According to r²SCAN, Ni3IrGe2 (Pmc21) has an average Bader volume of Ni of 11.0 Å³, an average Bader volume of Ir of 16.9 Å³ and an average Bader volume of Ge of 12.2 Å³. According to r²SCAN, tetragonal scandium titanium zinc carbide (ScTi2ZnC) (P4/mmm) has a carbon 2p occupation number per atom of 3.5 and an EF-referenced center of mass of the occupied C 2p partial DOS of -3.27 eV. At the r2SCAN+U level, orthorhombic copper magnesium oxide (Cu3MgO4) (Pmm2) shows a mean Bader effective charge QB of Cu of 1.15 e, a mean Bader effective charge QB of Mg of 1.76 e and a mean Bader effective charge QB of O of -1.30 e. According to r²SCAN, hexagonal magnesium platinum aluminum germanide (Mg4Pt2AlGe) (P-6m2) has an average Bader volume of Mg of 6.4 Å³, an average Bader volume of Pt of 41.4 Å³, an average Bader volume of Al of 10.6 Å³ and an average Bader volume of Ge of 22.1 Å³. According to r2SCAN+rVV10, hexagonal B2 Bi2 O7 Sr1 (P6_3/m) has a shortest B–O distance of 1.37 Å, a shortest Bi–O distance of 2.16 Å and a shortest Sr–O distance of 2.51 Å. At the r²SCAN level, tetragonal potassium iridium platinum germanide (KIrPtGe2) (I-4m2) shows a potassium 3p occupation number per atom of 6.0, an EF-referenced center of mass of the occupied K 3p partial DOS of -14.81 eV, an iridium 5d occupation number per atom of 8.1, an EF-referenced center of mass of the occupied Ir 5d partial DOS of -2.82 eV, a platinum 5d occupation number per atom of 8.9 and an EF-referenced center of mass of the occupied Pt 5d partial DOS of -3.92 eV. According to r²SCAN, LaMg7Zn5 (Imm2) has a nearest-neighbour spacing d(Zn–Zn) of 2.70 Å, a shortest Mg–Zn distance of 2.79 Å, a nearest-neighbour spacing d(Mg–Mg) of 2.90 Å and a shortest La–Mg distance of 3.33 Å. At the r2SCAN+rVV10 level, tetragonal indium tin sulfide (In2SnS) (I-42d) shows a rigidity modulus of 17.4 GPa, a modulus of elasticity in tension of 46.4 GPa, a Poisson coefficient of 0.33, a calculated density of 5.17 g/cm3, an inverse volume compressibility of 45.9 GPa and a universal anisotropy index A^U of 1.3. At the r2SCAN with spin–orbit coupling level, monoclinic Bi3 O7 P1 (C2/m) shows a r2SCAN gap with SOC of 2.31 eV. At the r²SCAN level, monoclinic intermetallic YMg5Sn6 (C2/m) shows an imaginary part of the dielectric constant due to interband transitions at 3 eV of 16 and an imaginary part of the dielectric constant due to interband transitions at 5 eV of 4.2. According to r²SCAN, monoclinic lanthanum platinum germanide (LaPt2Ge2) (P2_1/m) has an intraband plasma frequency of 4.40 eV, an rms Fermi velocity ⟨v_F²⟩^(1/2) of 5.55 ×10⁵ m/s, a product of resistivity and mean free path of 14.7 ×10⁻¹⁶ Ω m², a ħω_p,min of 2.15 eV, a largest principal plasma frequency of 5.25 eV and a product of resistivity and electron mean free path along the most favourable axis of 10.5 ×10⁻¹⁶ Ω m². According to HSE, rhombohedral P2 S6 Sn2 (R-3) has a theoretical band gap of 2.09 eV. At the r²SCAN level, tetragonal intermetallic Sr2Pt4CuAl3 (P-4m2) shows an optical reflectivity R at 450 nm of 52 %, an optical reflectivity R at 550 nm of 58 %, an optical reflectivity R at 633 nm of 61 % and an optical reflectivity R at 650 nm of 61 %. At the r2SCAN+rVV10 level, monoclinic Ag1 As1 S2 (P2_1/c) shows a silver 4d occupation number per atom of 9.8, a band center ε_4d − E_VBM of occupied Ag states of -3.69 eV, an arsenic 4s occupation number per atom of 1.8, a band center ε_4s − E_VBM of occupied As states of -10.89 eV, an arsenic 4p occupation number per atom of 2.8 and a sulfur 3p occupation number per atom of 4.5. According to r²SCAN, Zr4Ru5Sn (P4/mmm) has a density of states at the Fermi level of 0.19 per eV per atom. According to r2SCAN+U, trigonal Ca1 Fe1 O6 Te1 (P-31c) has a main component Vzz of the EFG tensor at Ca of -2.21 ×10²¹ V/m², an EFG asymmetry parameter η at the Ca site of 0.39, a size of the Ca NMR quadrupolar coupling CQ of 2.18 MHz, a frequency of the uppermost Ca NQR line of 0.460 MHz, a main component Vzz of the EFG tensor at Fe of -1.89 ×10²¹ V/m² and an EFG asymmetry parameter η at the Fe site of 0.96.